DFT results

zinc-blende ZnS, V_S-H_i associate / HSE06 (remark: shallow levels aren't counted) / upper limit of the stable charge-state range 3 e / lowest stable charge state q_min -1 e
luberoite (Pt5Se4), dilute solid solution of silicon / r²SCAN (remark: it replaces Se; with a chemical potential of -0.84 eV for the replaced atom) / solution energy referenced to the solute's elemental chemical potential -0.86 eV
Ti2S3 (titanium(III) sulfide) (C2/m, #12), (010) slab, outermost layer TiS2, subsurface Ti2S2 / r²SCAN / WF 4.6 eV
half-Heusler yttrium palladium bismuthide(111) (F-43m, #216), outermost layer Y, subsurface Pd, from the bulk band edges / HSE06 / EA 2.8 eV
Co2VAl (Fm-3m), (111) surface, ending in Co over Al / r²SCAN / WF 3.9 eV
Pb(OH)I (lead hydroxyiodide) (Pnma, #62), C_O defect / r2SCAN with HSE06 band edges (remark: further charges may be stable) / zero-phonon line for electron capture in charge state +1 1.87 eV / relaxation energy for electron capture in charge state +1 0.91 eV / mean energy of the phonons coupled to electron capture by a center of charge +1 49 meV / classical NMP barrier (e⁻ capture, initial charge state +1) 0.25 eV / free-to-bound emission peak (radiative electron capture, initial q = +1) 0.95 eV / FWHM at 300 K of the luminescence from electron capture by a centre of charge +1 0.58 eV
Zn3O(SO4)2 (zinc oxysulfate) (P21/m, #11), N_O defect, 2e site (0.13, 0.25, 0.01) / r2SCAN with HSE06 band edges / (-/0) level relative to the valence band maximum 1.95 eV / (-/0) level's depth below the conduction band minimum 3.67 eV
ZnB4O7 (zinc tetraborate) (Cmcm, #63), (100) slab, outermost layer O, subsurface B, from the bulk band edges / HSE06 / VBM depth below vacuum 10.9 eV